Simulation summary

| Formula | Symmetry | System | Theory | Remark | Isotropic ²⁹Si hyperfine parameter A$_{iso}$ [MHz] | Anisotropic HF interaction constant b for ²⁹Si (defined by A∥ = a + 2b) [MHz] |
|---|---|---|---|---|---|---|
| diamond cubic Si | Fd-3m | Au on Si's site next to interstitial Cr, charge -1, spin 2, about Cs symmetry, nucleus: Si with 4 Si at 2.32 to 2.36 Å, 4.83 Å from the atom with the most spin | PBEsol on HSE06 geometries | not a gapped ground state in this method; sensitive to the k-mesh; the isotropic part lacks core polarization | -16.6 | -0.97 |
| 4H-silicon carbide | - | Mg–S complex (MgSi–SC), 4H polytype, charge +1, spin 1/2, on the quasi-cubic site of C and the quasi-cubic site of Si, about C1 symmetry, nucleus: Si with 4 C at 1.87 to 1.91 Å, 1.87 Å from the atom with the most spin | HSE06 hybrid DFT | the isotropic part lacks core polarization | 25.3 | 0.37 |